Computed values

Task: estimate the PBEsol+DMFT result for Cr$_2$TiTe$_2$Se$_2$ (No. 8) (-1.5% uniaxial strain along [100], other dimensions held).
Answer: calculated energy gap 0.00 eV

Q: What does r2SCAN meta-GGA give for NiCo$_5$Ge$_3$ (No. 193) (at 4 GPa)?
A: The calculated energy gap is 0.00 eV.

Task: estimate the M11 result for ZnHgSSe (P3m1) (-4.5% biaxial strain in the (10-10) plane, other dimensions held).
Answer: calculated energy gap 5.84 eV

Task: estimate the HSE06 hybrid DFT result for BaScP$_2$O$_8$ (No. 164).
Answer: calculated energy gap 0.00 eV

Task: estimate the HSE06 hybrid DFT result for Ca$_2$Pd$_4$As$_3$Sb (No. 115) (on the lattice of Ba2Pd4As3Sb).
Answer: calculated energy gap 0.00 eV

Q: What does WC give for In$_2$Se (indium(I) selenide) (No. 42)?
A: The calculated energy gap is 0.00 eV.

Task: estimate the HSE06 hybrid DFT result for Ge$_2$H$_2$Cl$_4$ (No. 14).
Answer: calculated energy gap 5.36 eV

Task: estimate the MGGAC result for ordered LaGe$_{0.25}$Si$_{0.75}$ (No. 25) (+1.5% biaxial strain in the (001) plane).
Answer: calculated energy gap 0.00 eV

Q: What does HSE06 hybrid DFT give for CrTi$_5$ZrN$_7$ (No. 160)?
A: The calculated energy gap is 0.00 eV.

Task: estimate the HSE06 hybrid DFT result for Ba$_2$IrO$_6$ (No. 225).
Answer: calculated energy gap 0.00 eV

Task: estimate the r2SCAN+rVV10 result for SnTe (tin(II) telluride) (No. 194) (on the lattice of PbTe).
Answer: calculated energy gap 0.00 eV
As measured, unstrained SnTe (rock salt) has a band gap of 0.18 eV (300 K, direct).

Task: estimate the HSE06 hybrid DFT result for Zr$_6$GaP$_2$ (No. 189) (-1.5% biaxial strain in the (0001) plane).
Answer: calculated energy gap 0.00 eV

Task: estimate the PBE0-1/3 result for CsAlS$_2$ (No. 15).
Answer: calculated energy gap 5.80 eV

Q: What does HSE06 hybrid DFT give for stannite-type Cu$_2$CdSiTe$_4$ (-1.2% biaxial strain in the (110) plane)?
A: The calculated energy gap is 1.24 eV.

Task: estimate the HSE06 hybrid DFT result for L12 Pt$_3$Al (+1% biaxial strain in the (111) plane).
Answer: calculated energy gap 0.00 eV

Q: What does DSH give for BaSrSbCl (No. 160)?
A: The calculated energy gap is 2.08 eV.

Q: What does DFT (PBEsol) give for Sc$_4$NbP$_5$ (No. 71)?
A: The calculated energy gap is 0.00 eV.

Q: What does HSE06+D3 give for C$_{13}$H$_{16}$Ru (No. 19) (at 4 GPa)?
A: The calculated energy gap is 4.19 eV.

Task: estimate the DD-r2SCANH result for MgB$_2$GeO$_6$ (No. 148) (+1.5% shear strain between [1-100] and [0001]).
Answer: calculated energy gap 8.43 eV

Task: estimate the OFR2 result for Ni$_2$AgSn$_2$ (No. 156).
Answer: calculated energy gap 0.00 eV

Task: estimate the HSE06 hybrid DFT result for PtAlIn (No. 129) (+2.25% uniaxial strain along [100], other dimensions held).
Answer: calculated energy gap 0.00 eV

Task: estimate the HSE12s result for Al$_5$GaP$_5$As (No. 25) (+4.5% shear strain between [001] and [010]).
Answer: calculated energy gap 1.86 eV

Q: What does HSE06 hybrid DFT give for N1 Ni1 Pt1 Ru2 (P4/mmm) (at 10 GPa)?
A: The calculated energy gap is 0.00 eV.

Task: estimate the BLYP result for La$_3$RhZn$_3$Sn$_2$ (No. 189).
Answer: calculated energy gap 0.00 eV

Q: What does HSE06 hybrid DFT give for ordered Hg$_{0.5}$Zn$_{0.5}$Se (No. 8)?
A: The calculated energy gap is 0.74 eV.

Task: estimate the HISS result for CrTi$_3$P$_4$ (No. 10) (remark: not the ground state).
Answer: calculated energy gap 0.00 eV

Q: What does HSE06 hybrid DFT give for Cd5Hg2STe6 (Cm)?
A: The calculated energy gap is 0.96 eV.

Q: What does optPBE-vdW give for AgCu$_4$CoSn$_2$ (No. 25)?
A: The calculated energy gap is 0.00 eV.

Q: What does MN15 give for ordered Mg$_{0.5}$Cd$_{0.5}$Te (No. 26)?
A: The calculated energy gap is 3.24 eV.

Q: What does HSE06 hybrid DFT give for AlBN2 (Pmm2) (at 2 GPa)?
A: The calculated energy gap is 3.92 eV.

Task: estimate the GAM result for Ag2CdSiSSe3 (Cm).
Answer: calculated energy gap 0.47 eV

Q: What does mBEEF give for SnPtO$_4$ (No. 65) (+1.5% biaxial strain in the (100) plane)?
A: The calculated energy gap is 0.00 eV.